Computed values

r2SCAN predicts that Fe substituting for Ir (next to 6 Sn and 3 U) in UIrSn (P-62m) (16.7% Fe) (remark: doubtful) has a density of states within about 0.4 eV of the Fermi energy of 0.861 states/eV per atom, a spin polarization near EF of 66.94 % and a maximum site-projected spin moment of 2.225 μ_B.
r²SCAN+D3(BJ)-ATM gives the point defect Al_V^{0} in V2AlN (P63/mmc, no. 194) (32-atom cell) a density of states within about 0.4 eV of the Fermi energy of 0.649 states/eV per atom.
HSE06 gives La2NiGa10 (I4/mmm, no. 139) a density of states within about 0.4 eV of the Fermi energy of 0.185 states/eV per atom.
PBEsol predicts that Fe4CoGe2 (R-3m, no. 166) has a density of states within about 0.4 eV of the Fermi energy of 0.626 states/eV per atom, a spin polarization near EF of 6.00 % and a maximum site-projected spin moment of 2.331 μ_B.
N12 predicts that Ti2Zn5Sn (Pbam, no. 55) has a density of states within about 0.4 eV of the Fermi energy of 0.464 states/eV per atom.
HSE12s predicts that V2MoSi (P42/mmc, no. 131) (remark: doubtful: the average over energy may be far from the value at the Fermi level itself, and can even change the other way) has a density of states within about 0.4 eV of the Fermi energy of 0.504 states/eV per atom.
vdW-DF-cx predicts that L12 TaRh3 has a density of states within about 0.4 eV of the Fermi energy of 0.619 states/eV per atom.
HSE06 predicts that the point defect Sr_Ba (next to 2 Pt and 1 S) in Ba8Pt3S (R-3m, no. 166) (12.5% Sr) has a density of states within about 0.4 eV of the Fermi energy of 0.589 states/eV per atom.